crystal & symmetry & case & method & remark & result \\
\hline
single Sb atom on freestanding 1H-phase MoSe2 monolayer with both Se atoms removed from each of two neighbouring columns & - & - & RPBE on r²SCAN+rVV10 geometries & the same calculation in r2SCAN+rVV10 missed its lab check & binding strength at the deepest site, measured from the isolated atom (positive if bound) 2.64 eV; energy of the transition state for crossing the sheet, with the free atom as zero -0.88 eV; energy of the most strongly bound site measured from the adatom state on the pristine sheet -2.72 eV; energy of the penetration transition state referenced to the adatom on the pristine sheet -0.95 eV \\
Ir & Fm-3m & H_i-O_Ir defect pair (O off-center), supercell of 108 sites, d(H–O) = 5.18 Å, no host neighbors in common, CN(H–Ir) = 6, CN(O–Ir) = 3 & RPBE on rescaled r²SCAN geometries & not checked against measurements; may include binding to the vacancy beside O & E_b (positive if bound) 0.020 eV \\
individual Mg atom on a free-standing 1H-WSe2 monolayer in which O occupies one Se site of the upper Se plane & - & - & HSE06+rVV10 on r²SCAN+rVV10 geometries & the same calculation in r2SCAN+rVV10 missed its lab check & binding strength at the deepest site, measured from the isolated atom (positive if bound) 0.87 eV; energy of the transition state for crossing the sheet, with the free atom as zero 3.76 eV; energy of the most strongly bound site measured from the adatom state on the pristine sheet -0.57 eV; energy of the penetration transition state referenced to the adatom on the pristine sheet 4.06 eV \\
single Ca adatom on freestanding graphene with a six-atom vacancy where one complete ring is removed & - & - & RPBE on r²SCAN+rVV10 geometries & the same calculation in r2SCAN+rVV10 missed its lab check & binding strength at the deepest site, measured from the isolated atom (positive if bound) 6.49 eV; energy of the most strongly bound site measured from the adatom state on the pristine sheet -6.14 eV \\
one Cr atom on free-standing pristine monolayer 1H-MoS2 & - & - & r²SCAN+rVV10 & this method missed its lab check & binding strength at the deepest site, measured from the isolated atom (positive if bound) 1.37 eV; energy of the transition state for crossing the sheet, with the free atom as zero 1.71 eV; E_f at the lowest-energy site (μ_Cr = bulk Cr) 2.38 eV; energy at the through-sheet saddle point with respect to bulk chromium 5.46 eV \\
single Nb atom on a freestanding 1L graphene sheet with no defects & - & - & HSE06+rVV10 on r²SCAN+rVV10 geometries & the same calculation in r2SCAN+rVV10 missed its lab check & binding strength at the deepest site, measured from the isolated atom (positive if bound) 1.20 eV; energy of the transition state for crossing the sheet, with the free atom as zero 6.01 eV \\
one molybdenum atom on an unsupported 1H-WS2 monolayer with two neighbouring sulfur vacancies on the upper side & - & - & rev-vdW-DF2 on r²SCAN+rVV10 geometries & the same calculation in r2SCAN+rVV10 missed its lab check & binding strength at the deepest site, measured from the isolated atom (positive if bound) 4.57 eV; energy of the transition state for crossing the sheet, with the free atom as zero -0.57 eV; energy of the most strongly bound site measured from the adatom state on the pristine sheet -3.59 eV; energy of the penetration transition state referenced to the adatom on the pristine sheet 0.40 eV \\
one tin atom on an unsupported 1H-WSe2 monolayer with two neighbouring selenium vacancies on the upper side & - & - & r²SCAN+rVV10 & this method missed its lab check & binding strength at the deepest site, measured from the isolated atom (positive if bound) 3.28 eV; energy of the transition state for crossing the sheet, with the free atom as zero 1.74 eV; E_f at the lowest-energy site (μ_Sn = bulk Sn) 0.12 eV; energy at the through-sheet saddle point with respect to bulk tin 5.13 eV; energy of the most strongly bound site measured from the adatom state on the pristine sheet -2.29 eV; energy of the penetration transition state referenced to the adatom on the pristine sheet 2.72 eV \\